At the r2SCAN+rVV10 level, Si2Cl6 on Ge(100)-(2×1) bearing an OH–H pair on every dimer in the same-side (non-alternating) arrangement along the row (coverage 0.78 × 10¹⁴ cm⁻², molecular state) (remark: partly dissociated, with a bond stretched by over 18%) shows a net Bader charge of the adsorbate of 0.02 e and a vacuum level shift ΔE_vac due to adsorption of 0.70 eV.

At the HSE06 level, a F_O center in zircon (ZrSiO4) (charge 0, spin 1/2, about Cs symmetry, nucleus: Zr with 7 O at 2.06 to 2.28 Å and 1 F at 2.28 Å, 3.91 Å from the atom with the most spin) (remark: this charge is never the stable one) shows a site spin magnetisation (Voronoi-cell integration) of 0.027 electrons, a local s-channel spin population (PAW-sphere projection) of 0.003 electrons and a Nd↑ − Nd↓ in the atom's PAW sphere of 0.023 electrons.

According to r2SCAN, Fe diffusion via vacancies in Os in P63/mmc (substitutional on the Os site, paired with V_Os) has a Bader charge on Fe in the most stable configuration of 0.59 e, a μ(Fe) in the lowest-energy state of 2.67 Bohr magnetons, a relaxation volume in the lowest-energy state of -5.6 Å3 and a d_min(Fe-Os) in the lowest-energy configuration of 2.64 Å.

According to LAK ΔSCF on r2SCAN geometries, a hydroxyl's O at an O vacancy holding two H (charge +2) in amorphous In-Ga-O with In:Ga = 3:1 (remark: a learned potential made the glass; without the cell's charged background, about 0.2 eV higher per unit of positive charge; some sites include a lasting rearrangement of the glass) has an O 1s BE shift vs. the defect-free film's O mean (average of 8 sites) of 1.82 eV, a lowest O 1s core-level shift among 8 sites, relative to the mean O 1s binding energy of the defect-free film of 1.26 eV, a shift in O 1s core-electron binding energy (ΔCEBE) from the O average of the film without defects, maximum of 8 sites of 2.56 eV, an average O 1s BE shift for the 4 sites with 2 In and 1 Ga nearest neighbors (vs. the O mean in the defect-free film) of 1.92 eV and a site-averaged O 1s CLS in 3-fold indium coordination (3 sites, site BE minus mean O BE in the defect-free film) of 1.68 eV.

According to r2SCAN on r2SCAN+rVV10 geometries, a free-standing (111) film of 4 cation layers cut from brookite (Pbca) TiO2 (indexed on a 9.2 × 5.4 × 5.1 Å cell, with 4 HF taken up on each face per 74 Å² cell) (remark: not checked against measurements; these methods wrongly put other TiO2 phases below rutile) has a total energy referenced to the bulk P42/mnm rutile phase and isolated HF molecules (T = 0 K) of -138.1 meV per cation and an E_bulk(parent crystal) − E_bulk(rutile, P42/mnm) of -28.7 meV per cation.

According to transition-state theory on HSE06-D3(BJ)//r2SCAN+rVV10, the etch step (*Si)2(*SiH)Si• + SF6(g) → (*Si)2(*SiH)SiF + SF5(g) (the dangling bond taking F from SF6) on (100) silicon with a 2×1 dimer reconstruction and every dimer atom singly H-terminated (supercell cross-section 1.18 nm²) (remark: this method missed its lab check on barriers; semilocal DFT tends to lower or remove radicals' barriers) has a log₁₀ of the barrier-crossing rate (s⁻¹ per free site) from the gas phase at 25 °C and 1 Torr of -2.5, a log₁₀ of the barrier-crossing rate (s⁻¹ per free site) from the gas phase at 250 °C and 1 Torr of 0.2, a log₁₀ of the barrier-crossing rate (s⁻¹ per free site) from the gas phase at 600 °C and 1 Torr of 1.9, a log10(k/s⁻¹) for barrier crossing from the adsorbed state at 25 °C of 4.4, a log10(k/s⁻¹) for barrier crossing from the adsorbed state at 250 °C of 8.3 and a log10(k/s⁻¹) for barrier crossing from the adsorbed state at 600 °C of 10.5.

At the r2SCAN level, an O atom (bonded to 1 In, 1 Ga and 1 Zn; 2.28 Å from the defect) at an O vacancy with one H 3.9 Å away (charge -1; as H on metal; the missing O was bonded to 2 Ga and 1 Zn; the metals nearest to the vacant site are Ga at 1.3 Å, Ga at 2.1 Å, In at 2.1 Å, Ga at 3.3 Å and Ga at 3.4 Å) in amorphous multicomponent oxide with In, Ga and Zn cations in a mole ratio of 1:2:1 (remark: such values missed their lab check; a learned potential made the glass; metals trap two of the electrons, and in HSE06 such forms are almost never as stable as charge +1) shows a ¹⁷O NMR quadrupolar coupling parameter C_Q of 6.41 MHz and an asymmetry parameter of the nuclear quadrupole interaction of 0.54.

According to HSE06, a near-interface O vacancy complexed with 2 H atoms at Al2O3/Ge(001) (located 0.4 Å into the amorphous Al2O3 film from interface 1, the upper (001) germanium surface) (remark: one site in one model; one charge is only metastable; this method missed its lab check) has an ε(-1/-2) − E_VBM, Ge of 0.84 eV.

At the HSE06 level, S on O's site next to Ti on Hf's site in monoclinic HfO2 in P21/c (charge -2, spin 1, on the O site with 3 Hf at a mean 2.08 Å, about C1 symmetry, nucleus: S with 1 Ti at 2.33 Å and 3 Hf at 2.36 to 3.07 Å, part of the defect, 2.33 Å from the atom with the most spin) (remark: the isotropic part lacks core polarization) shows a ³³S A-tensor eigenvalue with the smallest absolute value of -5.50 MHz, a ³³S HFC tensor principal component (intermediate in magnitude) of -6.01 MHz and a ³³S principal hyperfine coupling constant of largest magnitude of -6.43 MHz.

According to PBEsol on r2SCAN geometries, an extra P atom in amorphous Mo2C (relaxed from the largest voids, mean over sites) (remark: not checked against measurements; a learned potential made the glass) has an E_sol vs. bulk P of -0.53 eV.

At the RPBE + transition-state theory with a kT/h prefactor level, a Si dangling bond (backed by three O) near the interface of SiO2 on Si(001) (3.1 Å into the amorphous SiO2 from interface 1, total charge 0, reaction: Si-F + H2O → Si-OH + HF) (remark: one path at one site in one model; not checked against measurements) shows an order of magnitude, log10(k/s⁻¹), of the forward rate with zero-point vibrational energy correction at 125 °C of -5.1, an order of magnitude, log10(k/s⁻¹), of the forward rate with zero-point vibrational energy correction at 400 °C of 2.5, a log10 kr (s⁻¹, ZPE-corrected, T = 125 °C) of -0.8 and a log10 kr (s⁻¹, ZPE-corrected, T = 400 °C) of 5.0.

At the r2SCAN level, bulk InN (P63mc) in which selenium occupies 6.25% of the nitrogen positions (impurity density 2.0×10²¹ cm⁻³) (periodically doped with neutral impurities, r2SCAN cell parameters from before doping, excluding SOC) (remark: not checked against measurements) shows a ΔEV on doping (host-core aligned) of -0.060 eV, a spectral weight PKm(k) of the valence band edge state of 94 % and a selenium character of the valence band edge of 3.4 %.

According to PBEsol ΔSCF on HSE06 geometries, an In atom (bonded to 1 H at 1.83 Å and 4 O at 2.02 to 2.19 Å; bonded to the added H; 1.3 Å into the amorphous In3GaZn2O8 from the interface) at an O vacancy with added 2 H (charge +2; 1.3 Å into the amorphous In3GaZn2O8 from the interface) in a stack of amorphous HfO2 on amorphous In3GaZn2O8 (remark: atoms' shifts narrowly missed their lab check; one small model of the interface) has an In 3d core-electron binding energy shift (ΔCEBE), zeroed at the interior average of the amorphous In3GaZn2O8 film without the defect of 0.44 eV, an In 3d binding energy shift due to initial-state effects, relative to the line averaged over the interior of the amorphous In3GaZn2O8 before the defect is introduced of 0.57 eV and a final-state relaxation component of the indium 3d photoemission shift from the average line inside the amorphous In3GaZn2O8 before the defect is introduced of -0.13 eV.

According to DD-r2SCAN, the (Mg_C + O_C) complex in C in Fd-3m (charge-state-specific ground-state geometry) (remark: the spin is unsure) has an acceptor level (0/−1) above Ev of 2.31 eV, a pressure coefficient of the (0/-1) transition level relative to the valence band maximum of 2 meV/GPa and a pressure coefficient of EC − ε(0/-1) of 4 meV/GPa.

According to r2SCAN, the Ca-Cu-Sn compound CaCuSn in Imm2 (relaxed using the r2SCAN functional, a the shortest axis and b the longest) has a vF (Fermi-surface average) of 5.50 ×10⁵ m/s.

At the r2SCAN ΔSCF on r2SCAN+rVV10 geometries level, a Br atom (bonded to Si of the surface) of reacted HBr (split into Br (on Si) and H (on C)) on bare 4H-SiC(11-20) (coverage 0.93 per nm²) (remark: its lab check passed, but had no case like this; other products may be lower) shows an EB(Br 3d5/2) (adsorbate-free surface E_vac = 0, calibrated to one experimental line) of 74.16 eV.

According to rev-vdW-DF2, PO adsorbed on Rh(100) has a net Bader charge of the adsorbate of -0.07 e, a Δφ on adsorption at 1.16 nm² per adsorbate of 0.65 eV and an ω_max of the adsorbate (harmonic) of 1160 cm⁻¹.

According to harmonic transition-state theory on optB88-vdW//rev-vdW-DF2, the reaction SiHCl2* → SiHCl* + Cl* on Si-terminated tetragonal MoSi2(112) (remark: the same calculation in rev-vdW-DF2 missed its lab check on barriers; no saddle, as the path falls straight to the products) has a log10 of the rate constant of the forward reaction in s⁻¹ at 200 °C of 8.4, a log10 of the rate constant of the forward reaction in s⁻¹ at 300 °C of 9.1, a log10 of the rate constant of the forward reaction in s⁻¹ at 400 °C of 9.5 and a log10 of the backward rate constant in site⁻¹ s⁻¹ at 300 °C and unit coverages of 6.5.

According to HSE06 ΔSCF on r2SCAN+rVV10 geometries, an O atom (bonded to W; accepting an H bond from O) of intact adsorbed WOCl4 on surface-hydroxylated (0001) α-Al2O3 (areal density of bridging OH = 15.3 nm⁻²) (at a coverage of 0.73/nm²) (remark: its lab check passed, but had no case like this; a bond of the surface opens; less sure, as electrons probably drifted into a level that the hole pulls down) has an EB(O 1s) (adsorbate-free surface E_vac = 0, calibrated to one experimental line) of 535.78 eV and a binding energy offset of the oxygen 1s photoemission peak from the substrate's own peak of 1.63 eV.

According to RPBE, an As dangling bond (backed by one As, one Ga and one In) near the interface of Al2O3 on As-terminated In0.5Ga0.5As(001) (1.3 Å into the In0.5Ga0.5As from interface 1, the upper As-terminated (001) face of In0.5Ga0.5As against Al2O3, total charge 0, reaction: among the atoms of As• + HCl, a step that breaks Al-O and Cl-H and forms As-H, Al-Cl, O-Al, O-Al, Al-O and Al-Cl) (remark: one path at one site in one model; may include a change elsewhere in the stack; the start is hardly a minimum; not checked against measurements) has a total-energy change from initial to final state of -2.07 eV.

At the transition-state theory with Eckart tunneling on CCSD(T)//ωB97X-D3(BJ) level, the gas-phase oxidative addition IrH(CO)3 + Si2H6 → IrH(SiH3)2(CO)3 (remark: the same calculation in ωB97M-V missed its lab check on rates; may be far slower at low pressure; its basis overbinds saddles with such heavy atoms, so the barrier is probably too low) shows a log₁₀ of the rate coefficient in cm³ molecule⁻¹ s⁻¹ at 100 °C in the high-pressure limit of -17.3, a log₁₀ of the rate coefficient in cm³ molecule⁻¹ s⁻¹ at 200 °C in the high-pressure limit of -16.7, a log₁₀ of the rate coefficient in cm³ molecule⁻¹ s⁻¹ at 300 °C in the high-pressure limit of -16.3 and a log₁₀ of the rate coefficient in cm³ molecule⁻¹ s⁻¹ at 400 °C in the high-pressure limit of -16.0.

According to HSE06, the (F_O + La_Hf) complex in ordered Hf0.5Zr0.5O2 in Pc (polar orthorhombic phase, Hf and Zr in alternate (001) planes, charge -1, spin 1/2, on the O site with 1 Hf and 2 Zr at a mean 2.11 Å, about C1 symmetry, nucleus: Zr with 6 O at 2.10 to 2.40 Å and 1 F at 2.16 Å, with the most spin) (remark: hardly checked against measurements for such a metal; much of the isotropic part may be the PAW potential's error; the isotropic part is numerically unsure by about 3 MHz; the orbital term is left out, and may be large; the isotropic part lacks core polarization) has a ⁹¹Zr hyperfine interaction tensor eigenvalue closest to zero of 43.1 MHz, a ⁹¹Zr hyperfine interaction tensor eigenvalue of second-largest magnitude of 74.0 MHz and a largest-magnitude principal value of the ⁹¹Zr hyperfine tensor of 93.4 MHz.

According to G0W0@ωB97X-D3(BJ)//ωB97X-D3(BJ), gaseous Rh(C5Me5)(cod) (name: (1,5-cyclooctadiene)(pentamethylcyclopentadienyl)rhodium) (remark: not checked against measurements) has a binding energy of occupied level 13, counted from the highest, with levels of like energy grouped of 12.7 eV, a binding energy of occupied level 14, counted from the highest, with levels of like energy grouped of 13.2 eV, a binding energy of occupied level 15, counted from the highest, with levels of like energy grouped of 13.5 eV, a binding energy of occupied level 16, counted from the highest, with levels of like energy grouped of 13.8 eV, a binding energy of occupied level 17, counted from the highest, with levels of like energy grouped of 14.2 eV and a binding energy of occupied level 18, counted from the highest, with levels of like energy grouped of 14.4 eV.

According to r2SCAN, an O atom (bonded to 2 Ga and 1 Zn; to 2 Ga and 2 Zn without the defect; 3.46 Å from the defect) at an O vacancy with one H 3.9 Å away (charge -1; as H on metal; the missing O was bonded to 1 Ga and 3 Zn; the metals nearest to the vacant site are Zn at 1.5 Å, Zn at 1.6 Å, Zn at 1.8 Å, Zn at 2.0 Å and Zn at 3.3 Å) in amorphous Ga-Zn-O with Ga:Zn = 1:2 (remark: not checked against measurements; a learned potential made the glass; metals trap two of the electrons, and in HSE06 such forms are almost never as stable as charge +1; without the cell's charged background, about 0.2 eV higher per unit of positive charge; with the core hole its sign may differ) has an O 1s binding energy shift in the initial-state approximation, relative to the O mean in the pristine film of -0.04 eV and an initial-state chemical shift of the O 1s XPS binding energy from the same atom's defect-free value of -0.06 eV.

According to r2SCAN, interstitial F in amorphous InGaZnO4 of low density (5.53 g/cm³) (at a site where it rests at charge -1 as a fluoride ion, with F bonded to Zn at 2.00 Å, In at 2.06 Å, Fermi level at the conduction band minimum, against ½F2) (remark: a learned potential made the glass; not checked against measurements; one site in one model) has an E_f (q = -1) of -3.86 eV.

At the level of a mean-field microkinetic model on optB88-vdW//rev-vdW-DF2 (worse than guessing on published processes), Ru thermal ALD on Ru(0001) with Ru(acac)2(CO)2 as precursor and HCHO as co-reactant (doses: 10 Pa for 2 s then 100 Pa for 10 s, with 5 s purges, acac: acetylacetonate) (remark: this model missed its lab check; the model has no sink for the precursor's carbon, so any that stays limits growth; self-limited growth, with solid C favoured) shows a net Ru gain per ALD cycle at a substrate temperature of 400 °C of 0.55 atoms/nm².

According to r2SCAN, an O atom (bonded to 2 Ga and 1 Zn; 3.42 Å from the defect) at an O vacancy with one H 3.7 Å away (charge -1; as H on metal; the missing O was bonded to 1 Ga and 3 Zn; the metals nearest to the vacant site are Ga at 1.3 Å, Ga at 1.7 Å, Zn at 2.3 Å, Zn at 3.3 Å and Zn at 3.4 Å) in amorphous In-Ga-Zn oxide (In:Ga:Zn = 1:3:6) (remark: such values missed their lab check; a learned potential made the glass; metals trap two of the electrons, and in HSE06 such forms are almost never as stable as charge +1) has a ¹⁷O NMR quadrupolar coupling parameter C_Q of 5.78 MHz and an asymmetry parameter of the nuclear quadrupole interaction of 0.62.

At the PBEsol on r2SCAN geometries level, Al on Ni's site in Ni3Si in Pm-3m (remark: not checked against measurements) shows a solution energy of Al relative to bulk Al and bulk Ni of -0.38 eV.

At the ωB97X-D3(BJ) level, the reactant complex of the gas-phase ligand exchange Cu(iPr-amd) + SiH2I2 → CuI + SiH2IN(C(CH3)(NCH(CH3)2))(CH(CH3)2) (singlet; iPr-amd: N,N'-diisopropylacetamidinate) shows a S − S(separated reactants) at 298 K and 1 bar of -183.0 J/(mol K), a length of the extra copper-silicon bond connecting the two reaction partners of 2.27 Å, a Mayer bond order for the additional inter-reactant Cu-Si bond of 0.61, a length of the extra copper-hydrogen bond connecting the two reaction partners of 1.54 Å, a Mayer bond order for the additional inter-reactant Cu-H bond of 0.44 and a q_Hirshfeld (first reactant fragment) of 0.03 e.

At the rev-vdW-DF2 level, the reaction Ti(C6H6)2* → Ti(C6H6)* + C6H6* on Si-terminated C54-TiSi2(111) precovered with 1.7 C6H6 per nm² (cell cross-section 1.82 nm^2) (remark: this method missed its lab check on clean surfaces' barriers; the path may rise further; only an estimate, as no saddle converged) shows an activation barrier relative to the adsorbed reactant of 0.91 eV.

At the LAK on r2SCAN geometries level, an In atom (bonded to 5 O; 2.50 Å from the defect) at interstitial H (charge -1; as H on metal; nearest metals Ga at 1.5 Å, In at 2.5 Å, Ga at 2.6 Å, Ga at 3.1 Å and In at 3.4 Å) in amorphous In-Ga-O with In:Ga = 2:1 (remark: such values missed their lab check, which had only other elements; a learned potential made the glass; usually not the lowest form at this charge; includes a lasting rearrangement of the glass) shows a ¹¹⁵In NMR quadrupolar coupling parameter C_Q of 377 MHz.

According to r2SCAN+rVV10 on r2SCAN geometries, cleavage on the (10-10) plane of Ti2AlC in P63/mmc (MAX-phase structure, a corrugated cut whose sides interlock by 0.88 Å, with Al outermost on both sides) (remark: not checked against measurements; r2SCAN probably overstates the clean faces' magnetism; this cut was chosen for its relaxed work, and a flat one may break fewer bonds) has an unrelaxed work of separation (both surfaces combined) of 4.87 J m-2 and a peak cohesive stress in unrelaxed cleavage, approximated by the stress at r2SCAN's peak-stress opening of 32.0 GPa.